Computed values

r²SCAN predicts that VMn2Co (P4/mmm) has an interband ε2 (0.5 eV) of 46, an interband ε2 (0.75 eV) of 42, an interband ε2 (1 eV) of 28, an interband ε2 (1.25 eV) of 16, an interband ε2 (1.5 eV) of 18 and an interband ε2 (2 eV) of 20.

r²SCAN predicts that SrPt4Sn12 (Im-3) has an interband ε2 (3 eV) of 15 and an interband ε2 (5 eV) of 6.2.